PET-OMat-S (machine-learned potential) run on PtNiGeSi in Pm, +0.75% uniaxial strain along [010] finished: cell volume per atom = 14.2 Å³ per atom
DFT-PBE run on CsTlF3 in Fm-3m, No. 225 finished: cell volume per atom = 23.1 Å³ per atom
MACE-MPA-0 (machine-learned potential) run on Co3Cu4Pt in P3m1, No. 156 finished: cell volume per atom = 12.3 Å³ per atom
DFT-PBEsol run on InScMn2O6 in P-3m1, No. 164, -1.2% (0001) biaxial strain finished: cell volume per atom = 11.0 Å³ per atom